Calculated properties

## CaBa3 in No. 187
DFT-PBEsol results
remark: doubtful
ρab (phonon-limited, 300 K): 95.85 μΩ-cm
phonon-induced electrical resistivity in the c direction at 300 K: 118.0 μΩ-cm
electron-phonon interaction constant lambda: 0.437
mean free path of electrons at 300 K: 3.229 nm

## PbRh2Y2Si in No. 74
DFT (r2SCAN) results
ρ_calc: 8.114 g cm⁻³
mean distance to the closest neighbouring atom: 2.696 Å
lattice parameter a: 6.021 Å
cell parameter along the b axis: 6.046 Å
c-axis length: 13.92 Å
average distance from Si to its 4 nearest neighbors: 2.468 Å

## CdMg6O7 in No. 71
DFT-PBEsol results
transverse elastic wave velocity in the polycrystal: 4.863 km s⁻¹
Debye characteristic temperature from elastic data: 745.3 K

## SnGeHfO6 in P312
DFT-PBEsol results
bulk modulus B0: 199 GPa

## ZnEuSi in No. 194
HISS results
net magnetization: 2.34 Bohr magnetons per atom

## Na3PTe4 in No. 217
SCAN results
remark: doubtful: the gap is so narrow that the bands may be crossed or inverted
calculated electronic band gap: 0.05 eV

## InAsO4 in I41/amd
vdW-DF-cx results
enthalpy of formation: -1.40 eV atom⁻¹
measured: InAsO4 (phase not stated): formation enthalpy -233.8 kcal/mol (298 K)

## Ga3Ru2Ca in No. 191
DFT (LDA) results
volume: 16.7 Å³ per atom

## CuZrMg2 in No. 139
hybrid DFT (HSE06) results
density of states within about 0.2 eV of the Fermi energy: 0.328 states/eV per atom

## cubic BaZrO3 in Pm-3m, +3% shear strain between [110] and [001]
DFT-PBEsol results
static dielectric constant: 77.8
measured: unstrained BaZrO3 (perovskite, Pm-3m): static permittivity 40 (ceramic)

## ZnCuPtTi in No. 119
vdW-DF results
density of states within about 0.2 eV of the Fermi energy: 0.832 states/eV per atom
Fermi-surface average of vF: 2.954 10⁵ m/s

## AuLa2LiO2Te2 in No. 115
DFT-PBEsol results
remark: doubtful: two programs disagree under PBEsol
conduction-band effective mass: 0.26 mₑ